GGA-PBEsol predicts that a neutral tellurium vacancy (VTe) (next to 2 Cd and 2 Zn) in Cd3ZnS3Te (P1) (cell size N_atoms = 32) has a calculated largest energy gap near the Fermi level of 1.002 eV and a calculated highest occupied to lowest unoccupied eigenvalue gap of 1.002 eV.
r²SCAN gives a silver-on-aluminum substitution (AgAl) in 2H-aluminum nitride (1/36 substitution) a substitution energy of 8.29 eV.